Calculated properties

With BLYP, we obtain for cubic AuHfNi₄ (F4̄3m, #216) a N(E) within ~0.2 eV of EF of 0.611 states/eV per atom.
Calculations on orthorhombic Al₆CaPd₂Sr (Amm2, #38) with LDA yield a N(E) within ~0.2 eV of EF of 0.430 states/eV per atom.
With PBEsol+SOC, we obtain for FeCo4Pt (P6/mmm) (+4.5% shear strain between [0001] and [11-20]) a N(E) within ~0.2 eV of EF of 0.823 states/eV per atom, a largest on-site spin moment of 2.676 μB and a largest magnitude of the atomic orbital moment μL of 0.077 μB.
Calculations on NiSi2 (C2/m) (on the lattice of PtSi2) with MS-B86bl yield a N(E) within ~0.2 eV of EF of 0.315 states/eV per atom.
With r2SCAN+rVV10, we obtain for Mg2Be2S3Te (Pmmm) a N(E) within ~0.2 eV of EF of 0.087 states/eV per atom.
With AM05, we obtain for Li4MnTe4 (I-42m) a N(E) within ~0.2 eV of EF of 0.412 states/eV per atom, an electron spin polarization in an energy window around EF of 99.62 % and a largest on-site spin moment of 3.268 μB.
With BEEF-vdW, we obtain for rhombohedral C₆Pb₃Si (R3m, #160) a N(E) within ~0.2 eV of EF of 0.290 states/eV per atom.
With AM05, we obtain for tetragonal Co₅Si₃U (P4/mmm, #123) (+0.75% isotropic strain within the (001) plane) a N(E) within ~0.2 eV of EF of 1.659 states/eV per atom, an electron spin polarization in an energy window around EF of 24.76 % and a largest on-site spin moment of 1.243 μB.
With HISS+SOC, we obtain for ZrNiSi3 (Cmmm) a N(E) within ~0.2 eV of EF of 0.158 states/eV per atom.
Calculations on orthorhombic Hf₂PtSi₂ (Immm, #71) with PBEsol yield a N(E) within ~0.2 eV of EF of 0.496 states/eV per atom, a shear modulus (VRH average) of 104.2 GPa, a Young's modulus (Voigt–Reuss–Hill average) of 264.0 GPa, a VRH Poisson's ratio of 0.266, a longitudinal sound velocity vl (polycrystalline) of 5.122 km/s and an isotropic aggregate VS of 2.892 km/s.
With r²SCAN, we obtain for rhombohedral IrRu₃Zr₂ (R3̄m, #166) (-0.75% isotropic strain within the (0001) plane) (remark: doubtful: the average over energy may be far from the value at the Fermi level itself, and can even change the other way) a N(E) within ~0.2 eV of EF of 1.040 states/eV per atom.
With r2SCAN+rVV10, we obtain for a 2D sheet of Se₄SnZr (under an in-plane biaxial strain of +1%) a N(E) within ~0.2 eV of EF of 0.122 states/eV per atom.
Calculations on cubic AsCu₃S₄ (P4̄3m, #215) (uniaxial strain ∥ [001]: +2%) with AM05 yield a N(E) within ~0.2 eV of EF of 0.299 states/eV per atom.
With HSE06, we obtain for monoclinic AgNiSn₂ (P2₁/m, #11) a N(E) within ~0.2 eV of EF of 0.298 states/eV per atom.
With r²SCAN, we obtain for orthorhombic Al₅IrPdSr (Imm2, #44) a N(E) within ~0.2 eV of EF of 0.380 states/eV per atom, a shear modulus (VRH average) of 44.45 GPa, a Young's modulus (Voigt–Reuss–Hill average) of 112.3 GPa, a VRH Poisson's ratio of 0.264, a longitudinal sound velocity vl (polycrystalline) of 4.924 km/s and an isotropic aggregate VS of 2.790 km/s.
Calculations on TiPtTe4 (P2/m) (at 1 GPa) with rev-vdW-DF2 yield a N(E) within ~0.2 eV of EF of 0.641 states/eV per atom.